Compound & Case & Functional & Remark & +1/0 CTL referenced to the 4H-SiC VBM [eV] & E$_{C}$ − ε(+1/0) of 4H-SiC [eV] & Thermodynamic charge-state transition energy (+1/0) measured from the valence band top of amorphous SiO$_{2}$ [eV] & Conduction band minimum of amorphous SiO$_{2}$ minus the (+1/0) charge transition level [eV] \\
\hline
Si on C's site near the interface of nitrided SiO2 on 4H-SiC(11-20) & 5.3 Å into the 4H-SiC from interface 2, at a site bonded to 4 Si & HSE06 & one site in one model; this method missed its lab check & 0.25 & 2.88 & 2.85 & 4.62 \\